At the CCSD(T)//ωB97X-D3(BJ) level, the gas-phase dissociative ionization e⁻ + TaH2F → TaH2⁺ + F + 2 e⁻ (remark: not checked against measurements) shows a thermochemical threshold at 0 K of 14.26 eV.
At the ωB97M-V//ωB97X-D3(BJ) level, the gas-phase DEA reaction BCl(OH₂) + e⁻ → B(OH₂) + Cl⁻ (remark: not checked against measurements) shows a thermochemical threshold at 0 K of 1.63 eV.
According to r2SCAN-D4//ωB97X-D3(BJ), the Cl⁻ + SnF₃⁺ ion-pair channel of gas-phase SnF₃Cl under electron impact (remark: not checked against measurements) has a thermochemical threshold at 0 K of 10.12 eV.
At the r2SCAN-D4//ωB97X-D3(BJ) level, the gas-phase dissociative electron attachment e⁻ + ZrF4(NHMe2) → ZrF3(NHMe2)⁻ + F (remark: not checked against measurements) shows a thermochemical threshold at 0 K of 6.49 eV.
At the PBE0-D3(BJ)//ωB97X-D3(BJ) level, the gas-phase dissociative ionization e⁻ + ZnH(NHtBu) → Zn(NHtBu)⁺ + H + 2 e⁻ (remark: not checked against measurements) shows a thermochemical threshold at 0 K of 10.67 eV.
At the ωB97M-V//ωB97X-D3(BJ) level, the gas-phase dissociative electron attachment e⁻ + SiMe(OSiH3) → SiMe + SiH3O⁻ (remark: not checked against measurements) shows a thermochemical threshold at 0 K of 2.26 eV.
According to B2GP-PLYP-D3(BJ)//ωB97X-D3(BJ), the gas-phase dissociative ionization e⁻ + BMe2Br → BMeBr + CH3⁺ + 2 e⁻ (remark: not checked against measurements) has a thermochemical threshold at 0 K of 14.16 eV.
According to ωB97M-V//ωB97X-D3(BJ), the gas-phase electron-impact dissociative ionization e + MoCl₂I → MoClI⁺ + Cl + 2e (remark: not checked against measurements) has a thermochemical threshold at 0 K of 12.37 eV.
According to PBE0-D3(BJ)//ωB97X-D3(BJ), the gas-phase dissociative electron attachment e⁻ + AuCl(CO) → Au(CO)⁻ + Cl (remark: not checked against measurements) has a thermochemical threshold at 0 K of 3.09 eV.
At the r2SCAN-D4//ωB97X-D3(BJ) level, the gas-phase dissociative ionization e⁻ + Sn(OMe)3 → Sn(OMe)2⁺ (rearranged) + OCH3 + 2 e⁻ (remark: not checked against measurements) shows a thermochemical threshold at 0 K of 9.50 eV.
According to ωB97M-V//ωB97X-D3(BJ), the gas-phase dissociative electron attachment e⁻ + 1-C4F8 → CF3CFCFCF2 + F⁻ (parent molecule: octafluoro-1-butene) (remark: not checked against measurements) has a thermochemical threshold at 0 K of 1.19 eV.
At the CCSD(T)//ωB97X-D3(BJ) level, the gas-phase dissociative ionization e⁻ + AuMe(PH3) → AuMe⁺ + PH3 + 2 e⁻ (remark: not checked against measurements) shows a thermochemical threshold at 0 K of 10.89 eV.
At the PBE0-D3(BJ)//ωB97X-D3(BJ) level, the Br⁻ + RuBr(CO)₄⁺ ion-pair channel of gas-phase RuBr₂(CO)₄ under electron impact (remark: not checked against measurements) shows a thermochemical threshold at 0 K of 6.96 eV.
At the PBE0-D3(BJ)//ωB97X-D3(BJ) level, the gas-phase reaction e + SnH₂Br → SnH₂ + Br⁺ + 2e (remark: not checked against measurements) shows a thermochemical threshold at 0 K of 14.18 eV.
At the r2SCAN-D4//ωB97X-D3(BJ) level, the gas-phase dissociative electron attachment e⁻ + Co(PF3)3 → Co(PF3)2⁻ + PF3 (remark: not checked against measurements; the double hybrid and the other functionals disagree; a ground state's spin is unsure) shows a thermochemical threshold at 0 K of 0.12 eV.
At the r2SCAN-D4//ωB97X-D3(BJ) level, the gas-phase ion-pair formation e⁻ + PdCp(NH2) → PdCp⁺ + NH2⁻ + e⁻ (remark: not checked against measurements) shows a thermochemical threshold at 0 K of 8.66 eV.
At the ωB97M-V//ωB97X-D3(BJ) level, the gas-phase dissociative ionization e⁻ + HfF4(NCMe) → HfF3(NCMe)⁺ + F + 2 e⁻ (NCMe: acetonitrile) (remark: not checked against measurements) shows a thermochemical threshold at 0 K of 12.37 eV.
According to B2GP-PLYP-D3(BJ)//ωB97X-D3(BJ), the gas-phase dissociative ionization e⁻ + Nb(NMe2)5 → Nb(NMe2)4 + NMe2⁺ + 2 e⁻ (remark: not checked against measurements; a ground state's spin is unsure; the ion is taken intact, though it has a lower isomer) has a thermochemical threshold at 0 K of 11.16 eV.
According to CCSD(T)//ωB97X-D3(BJ), the gas-phase ion-pair process e⁻ + Lu(OH)₂ → Lu(OH)⁺ + OH⁻ + e⁻ (remark: not checked against measurements) has a thermochemical threshold at 0 K of 9.31 eV.
According to r2SCAN-D4//ωB97X-D3(BJ), the gas-phase dissociative ionization e⁻ + PdMe2 → PdMe + CH3⁺ + 2 e⁻ (remark: not checked against measurements) has a thermochemical threshold at 0 K of 12.36 eV.
At the r2SCAN-D4//ωB97X-D3(BJ) level, the gas-phase dissociative electron attachment e⁻ + nPrOH → C2H5 + CH2OH⁻ (parent molecule: 1-propanol) (remark: not checked against measurements) shows a thermochemical threshold at 0 K of 3.66 eV.
At the B2GP-PLYP-D3(BJ)//ωB97X-D3(BJ) level, the gas-phase electron-impact dissociative ionization e + MoO₂ClBr → MoO₂Cl⁺ + Br + 2e (remark: not checked against measurements) shows a thermochemical threshold at 0 K of 12.87 eV.
According to ωB97M-V//ωB97X-D3(BJ), the gas-phase dissociative ionization e⁻ + MoO2(Me-amd)2 → MoO2(Me-amd) + Me-amd⁺ (rearranged) + 2 e⁻ (Me-amd: N,N'-dimethylacetamidinato) (remark: not checked against measurements) has a thermochemical threshold at 0 K of 10.93 eV.
At the ωB97M-V//ωB97X-D3(BJ) level, the gas-phase dissociative ionization e⁻ + VO(OiPr)3 → VO(OiPr)2 + OiPr⁺ (rearranged) + 2 e⁻ (remark: not checked against measurements) shows a thermochemical threshold at 0 K of 9.11 eV.